Computed values

DFT-r2SCAN gives rhombohedral OsCdCa<sub>2</sub>O<sub>6</sub> (space group R3) a (ρλ)_max (worst transport axis) of 190 ×10⁻¹⁶ Ω m² and a transport spin polarization of 100 %.
DFT-r2SCAN gives rhombohedral GaRhZr<sub>6</sub> (space group R-3) a (ρλ)_max (worst transport axis) of 14.9 ×10⁻¹⁶ Ω m².
DFT-r2SCAN gives Pt2TaGa (space group P4/mmm) a (ρλ)_max (worst transport axis) of 9.35 ×10⁻¹⁶ Ω m².
DFT-r2SCAN predicts that orthorhombic ZnNiCoY<sub>2</sub> (space group Imm2) has a (ρλ)_max (worst transport axis) of 29.0 ×10⁻¹⁶ Ω m².
DFT-r2SCAN predicts that tetragonal AlTiFe<sub>2</sub> (space group P4/mmm) has a (ρλ)_max (worst transport axis) of 12.9 ×10⁻¹⁶ Ω m² and a transport spin polarization of 58 %.
DFT-r2SCAN predicts that MgAu7Ga2Bi2 (space group C2/m) has a (ρλ)_max (worst transport axis) of 25.4 ×10⁻¹⁶ Ω m².
DFT-r2SCAN gives Ca2Ir2B (space group Immm) a (ρλ)_max (worst transport axis) of 49.8 ×10⁻¹⁶ Ω m².
DFT-r2SCAN predicts that orthorhombic SnNi<sub>5</sub>Mn<sub>2</sub> (space group Pbam) has a (ρλ)_max (worst transport axis) of 20.6 ×10⁻¹⁶ Ω m² and a transport spin polarization of 83 %.
DFT-r2SCAN gives MgCoSn4 (space group I4/mcm) a (ρλ)_max (worst transport axis) of 26.1 ×10⁻¹⁶ Ω m² and a transport spin polarization of 63 %.
DFT-r2SCAN gives Sr8Mg (space group I4/mmm) a (ρλ)_max (worst transport axis) of 45.0 ×10⁻¹⁶ Ω m².
DFT-r2SCAN predicts that monoclinic ZrPa<sub>2</sub>Sr<sub>3</sub>N<sub>6</sub> (space group C2/m) has a (ρλ)_max (worst transport axis) of 28.2 ×10⁻¹⁶ Ω m².
DFT-r2SCAN predicts that rhombohedral Cu<sub>2</sub>Rh<sub>7</sub>Sr<sub>3</sub> (space group R-3m) has a (ρλ)_max (worst transport axis) of 22.4 ×10⁻¹⁶ Ω m².
DFT-r2SCAN gives Hf4AuGeN2 (space group P-6m2) a (ρλ)_max (worst transport axis) of 46.3 ×10⁻¹⁶ Ω m².
DFT-r2SCAN gives orthorhombic nickel bismuthide (NiBi) (space group Cmcm) a (ρλ)_max (worst transport axis) of 11.7 ×10⁻¹⁶ Ω m².
DFT-r2SCAN gives tetragonal Sn<sub>4</sub>PtRh<sub>3</sub>Ca<sub>2</sub> (space group P-4m2) a (ρλ)_max (worst transport axis) of 26.6 ×10⁻¹⁶ Ω m².
r2SCAN+rVV10 predicts that tetragonal MgLa<sub>2</sub>Sb<sub>2</sub> (space group P4/mbm) has a (ρλ)_max (worst transport axis) of 117 ×10⁻¹⁶ Ω m².